compound  symmetry  case  method  remark  result
CuHgInTe₃(010) surface  Cm  t_film = 11.1 Å  DFT-HSE06  -  calculated smallest direct gap 1.331 eV
Ni₄ZnAl(100) surface  C2/m  t_film = 3.8 Å  DFT-r2SCAN  -  surface energy σ 2.44 J/m²
VWSi₄(101) surface  P4/mmm  t_film = 8.8 Å  vdW-DF3-opt1  doubtful: it includes the strain energy of another functional's geometry  surface energy σ 2.49 J/m²
MgSc3Au2  Pmc21  In substituting for Mg, 1 in 4  DFT-HSE06  doubtful: it includes the strain energy of another functional's geometry  ΔE_sub -0.28 eV
YRu₂Ge₂  I4/mmm  -  BEEF-vdW  -  DOS within ~0.2 eV of E_F 0.525 states/eV per atom
Ti₄CuGa₅  P4/m  -  r2SCAN+SOC  -  DOS within ~0.2 eV of E_F 0.568 states/eV per atom
ScNiAl  P31m  V_Ni⁰ center (6-fold site), 27-atom supercell, referenced to the pure elements  MACE-MPA-0 (machine-learned potential)  -  energy of formation 1.41 eV
K₂MnI₅Cl  I4mm  -  N12  -  largest on-site spin moment 2.914 μB
D024 TiPd₃  P6₃/mmc  Na_Ti center (site 2 of 2), 1 of 12 replaced  DFT-PBEsol  doubtful: the average over energy may be far from the value at the Fermi level itself, and can even change the other way  DOS within ~0.4 eV of E_F 0.402 states/eV per atom
MgLa2Zn3In4  P-4m2  -  DFT-r2SCAN  -  DOS within ~0.4 eV of E_F 0.328 states/eV per atom
Hf₂Ti₄In₃(100) surface  C2/m  t_film = 6.9 Å  DFT-HSE06  -  DOS within ~0.2 eV of E_F 0.549 states/eV per atom
Ta4Cr3C7  R3  Ti substituting for Ta (site 1 of 2), 1 in 8  DFT-PBEsol  doubtful: two programs disagree under PBEsol  DOS within ~0.4 eV of E_F 0.464 states/eV per atom; net spin magnetic moment per cell 3.454 μB
Cu₈In  I4/mmm  -  rev-vdW-DF2  doubtful: it includes the strain energy of another functional's geometry  ΔE_f 0.03 eV/atom
Sc₅ZrP₆  C2/m  -  PET-OMat-S (machine-learned potential)  -  incompressibility 99 GPa
Ag₂In(100) surface  Pnma  t_film = 11.9 Å  DFT-PBEsol  -  work function φ 4.36 eV
ordered AlP₀.₅Sb₀.₅  Fdd2  -  GW (G0W0 from r2SCAN)  -  calculated band-gap energy 1.87 eV